Calculated properties

La2TiScO6 (space group P4/mmm) by GGA-PBE => N(E) within ~0.2 eV of E_F 0.326 states/eV per atom
B2FeZr2 (space group P4/mbm) by MS2 => N(E) within ~0.2 eV of E_F 0.186 states/eV per atom, maximum atom-resolved spin moment 0.000 Bohr magnetons
MnCoAgGe (space group F-43m) by DFT-LDA => N(E) within ~0.2 eV of E_F 0.819 states/eV per atom, mean Fermi velocity ⟨v_F⟩ 3.291 10⁵ m/s, degree of spin polarisation around E_F -21.25 %, maximum atom-resolved spin moment 3.221 Bohr magnetons
AuGaOTe (space group R3m), P = 2 GPa by PBE+D4 => N(E) within ~0.2 eV of E_F 0.262 states/eV per atom
CoRuSi2 (space group Pmm2), lattice fixed to that of CoNiSi2 by GGA-PBE => N(E) within ~0.2 eV of E_F 0.661 states/eV per atom, mean Fermi velocity ⟨v_F⟩ 2.670 10⁵ m/s, degree of spin polarisation around E_F 2.70 %, maximum atom-resolved spin moment 0.467 Bohr magnetons
CdGeP2Sb4 (space group P-6m2), P = 3 GPa by r²SCAN (remark: doubtful) => N(E) within ~0.2 eV of E_F 0.361 states/eV per atom
HfN2Ta (space group P4/mmm) by LAK => N(E) within ~0.2 eV of E_F 0.365 states/eV per atom, mean Fermi velocity ⟨v_F⟩ 9.970 10⁵ m/s
PbAl2GeO6 (space group P-3m1) by PBE+D3(BJ) => N(E) within ~0.2 eV of E_F 0.117 states/eV per atom
Au5V4 (space group I4/mmm) by LDA (VWN) => N(E) within ~0.2 eV of E_F 0.791 states/eV per atom
CrTe3Zn2 (space group Imm2), P = 3 GPa by GGA-PBE => N(E) within ~0.2 eV of E_F 0.386 states/eV per atom, degree of spin polarisation around E_F 100 %, maximum atom-resolved spin moment 3.578 Bohr magnetons
ordered Zr2AlSb0.5P0.5 (space group Pm), ε_biax = -1.5% in the (001) plane by GGA-PBEsol => N(E) within ~0.2 eV of E_F 0.362 states/eV per atom, strain-induced change in total energy 5.205 meV atom⁻¹, mean in-plane normal stress in the tension-positive convention -2.803 GPa
GaInSb2 (space group P3m1) by r²SCAN => N(E) within ~0.2 eV of E_F 0.010 states/eV per atom
Ti2HfCN2 (space group I4/mmm) by GGA-PBEsol => N(E) within ~0.2 eV of E_F 0.366 states/eV per atom
CoFePt2 (space group Fm-3m) by GGA-PBEsol (remark: not the ground state) => N(E) within ~0.2 eV of E_F 1.451 states/eV per atom, mean Fermi velocity ⟨v_F⟩ 2.471 10⁵ m/s, degree of spin polarisation around E_F -82.13 %, C11 133.0 GPa, C12 278.2 GPa, C44 128.7 GPa
Ca2O6RuTi (space group P4/mmm) by GGA-PBE => N(E) within ~0.2 eV of E_F 0.353 states/eV per atom
CeRu2Si2 (space group I4/mmm), -1% biaxial strain in the (001) plane by GGA-PBE (remark: doubtful) => N(E) within ~0.2 eV of E_F 1.068 states/eV per atom